DFT results

Compound, Space group, Method, Result
Heusler Co2FeGe, Fm-3m, r2SCAN, Bader volume averaged over Co sites 11.3 Å3; Bader volume averaged over Fe sites 10.3 Å3; Bader volume averaged over Ge sites 13.5 Å3
monoclinic ZnIn2SeS3, P2/m, r²SCAN+rVV10, mean Bader effective charge Q_B of Zn 0.87 e; mean Bader effective charge Q_B of In 1.37 e; mean Bader effective charge Q_B of Se -0.76 e; mean Bader effective charge Q_B of S -0.95 e
cubic Ni21Sb2P6, Fm-3m, r2SCAN, heat of formation -0.38 eV atom⁻¹
orthorhombic BaGdAuS3, Cmcm, r2SCAN, calculated E_g 1.97 eV
rhombohedral RbBiBe2F8, R32, HSE06, calculated E_g 7.05 eV
Ba3In4Bi4, Immm, r²SCAN+rVV10, "unscreened plasma frequency 2.83 eV; RMS Fermi velocity 6.56 ×10⁵ m/s; bulk resistivity × electron mean free path 43.5 ×10⁻¹⁶ Ω m²; ω_p,min 2.00 eV; maximum plasma frequency 3.28 eV; resistivity × MFP along the best axis 32.6 ×10⁻¹⁶ Ω m²"
trigonal cesium aluminum molybdate, P-3m1, r2SCAN, hole effective mass in the ab plane 2.2 m_e
BaPb, Cmcm, r2SCAN, electric field gradient V_zz at Ba 3.17 ×10²¹ V/m²; EFG asymmetry parameter η at the Ba site 0.85; Ba NQCC (absolute value) 18.1 MHz; highest-frequency Ba NQR line 10.1 MHz; electric field gradient V_zz at Pb -49.3 ×10²¹ V/m²; EFG asymmetry parameter η at the Pb site 0.53
monoclinic Ca2(O2)Cl2, C2/m, r²SCAN+rVV10, shortest O–O bond length 1.49 Å; Ca–O nearest-neighbor distance 2.38 Å; Ca–Cl nearest-neighbor distance 2.70 Å
CsSbCl6, C2/c, r²SCAN+rVV10 shifted to the HSE06 gap, refractive index along the b axis at 589 nm 1.86; refractive index at 589 nm at 9° to the c axis 1.86; refractive index at 589 nm nearly normal to the bc plane 1.87
cubic TiMnCoGe, F-43m, r²SCAN shifted to the HSE06 gap, long-wavelength refractive index 4.67; ion-clamped dielectric constant 21.8; optical constant n at 589 nm 6.09; direct absorption edge (α = 1 μm⁻¹) 1.50 eV; calculated onset energy in excess of the band gap E_g 0.29 eV; direct absorption edge (α = 10 μm⁻¹) 1.94 eV
monoclinic Y2Pt, C2/m, r2SCAN, average volume per atom 26.3 Å3/atom